Simulation summary

| crystal | space group | system | functional | result |
|---|---|---|---|---|
| Fe2CaBaO6 | No. 123 | magnetic ordering: ferromagnetic | GGA-PBEsol | total magnetic moment per atom 0.69 μ_B/atom |
| rock-salt SnSe | No. 225 | +2.4% equibiaxial strain in (110), other strain components zero | rSCAN | E_strained − E_unstrained 11.54 meV per atom; direction-averaged in-plane stress σip (positive for tension) 2.733 GPa |
| NiPd2PtSi4 | No. 6 | +1.5% biaxial strain parallel to (001) | MACE-MPA-0 (machine-learned potential) | atomic volume 14.5 Å3/atom |
| NbP | No. 187 | - | GGA-PBE | atomic volume 16.0 Å3/atom |
| AlBN2 | No. 115 | +1.2% [100]/[001] shear strain | GGA-PBEsol | E_strained − E_unstrained 0.775 meV per atom; τ 2.554 GPa |
| VFeS2Se2 | No. 187 | - | rVV10 | total magnetic moment per atom 0.38 μ_B/atom |
| ordered In2S1.5Se1.5 | No. 10 | -3% biaxial strain parallel to (001) | r2SCAN+D3(BJ) | E_strained − E_unstrained 19.91 meV per atom; direction-averaged in-plane stress σip (positive for tension) -4.547 GPa |
| ordered Ge1.5Si1.5N4 | No. 166 | +1.5% biaxial strain parallel to (0001) | GGA-PBE | directional harmonic mean hole mass ⟨1/mh*⟩⁻¹ 0.846 m0; E_strained − E_unstrained 7.688 meV per atom; direction-averaged in-plane stress σip (positive for tension) 9.218 GPa |